[PBEsol] YBi2O4Br (P4/mmm), S substituting for Br, 1 in 4 (remark: doubtful: the moment doesn't fit the electron count, so bands are partly filled on this k-mesh): total magnetic moment per cell = 0.836 μB, largest atomic spin magnetic moment = 0.379 μB
[PBE+D3(BJ)] Ga5AlN6 (P31m), neutral gallium vacancy (site 2 of 2), cell size N_atoms = 36: total magnetic moment per cell = 3 μB, largest atomic spin magnetic moment = 0.240 μB
[PBEsol] MgCd5Se3Te3 (P3m1), phosphorus incorporated on the tellurium sublattice (next to 3 Cd and 1 Mg), site fraction 1/9 (remark: doubtful): total magnetic moment per cell = 0.253 μB, largest atomic spin magnetic moment = 0.030 μB
[LDA] GeSiO4 (I-4), B substituting for Si, 1 in 5: total magnetic moment per cell = 1 μB, largest atomic spin magnetic moment = 0.142 μB
[PBE] ordered Cd0.25Zn0.75S (P3m1), neutral zinc vacancy (site 1 of 3), cell size N_atoms = 32 (remark: doubtful: the moment doesn't fit the electron count, so bands are partly filled on this k-mesh): total magnetic moment per cell = 1.643 μB, largest atomic spin magnetic moment = 0.180 μB
[revPBE] LaYO3 (P3m1), nitrogen incorporated on the oxygen sublattice (site 7 of 9), with 3.7% nitrogen (remark: doubtful): total magnetic moment per cell = 1 μB, largest atomic spin magnetic moment = 0.580 μB
[PBE] Sn3N4 (I41/amd), antimony incorporated on the tin sublattice (4-fold site), site fraction 1/12 (remark: doubtful): total magnetic moment per cell = 0.220 μB, largest atomic spin magnetic moment = 0.037 μB
[PBEsol] monoclinic HfO2, neutral hafnium vacancy, cell size N_atoms = 24: total magnetic moment per cell = 4 μB, largest atomic spin magnetic moment = 0.500 μB
[r²SCAN] CdZn2S3 (P3m1), Cu substituting for Cd, 1 in 4 (remark: doubtful: the moment doesn't fit the electron count, so bands are partly filled on this k-mesh): total magnetic moment per cell = 0.776 μB, largest atomic spin magnetic moment = 0.300 μB
[PBEsol] half-Heusler TiPtGe (F-43m), Ir substituting for Pt, 1 in 8 (remark: doubtful): total magnetic moment per cell = 0.323 μB, largest atomic spin magnetic moment = 0.034 μB
[r²SCAN] TaRuSb (F-43m), neutral interstitial tantalum, cell size N_atoms = 24 (remark: doubtful: the moment doesn't fit the electron count, so bands are partly filled on this k-mesh): total magnetic moment per cell = 1.222 μB, largest atomic spin magnetic moment = 0.396 μB
[PW91] CuAu-ordered Al0.5Ga0.5N (P-4m2), silicon incorporated on the nitrogen sublattice, site fraction 1/16: total magnetic moment per cell = 1 μB, largest atomic spin magnetic moment = 0.200 μB